Computed values

compound & case & functional & remark & Ir 4f7/2 core-level binding energy (CLBE, Fermi-level reference, aligned to one measured peak) [eV] & binding energy offset of the iridium 4f7/2 photoemission peak from the substrate's own peak [eV] \\
\hline
Ir(111)-(2×2)-O (θ = 1/4, fcc sites) & surface Ir atom (bonded to 9 Ir, and to Cl of the adsorbate; 1.2 Å below the adsorbate-free surface's top heavy atom; one of 2 alike) beside reacted NbCl5 (split into Cl4Nb (on Ir and O) and Cl (on Ir)), coverage 0.98 per nm² & RPBE ΔSCF on r²SCAN+rVV10 geometries & its lab check passed, but had no case like this; other products may be lower & 60.63 & -0.18 \\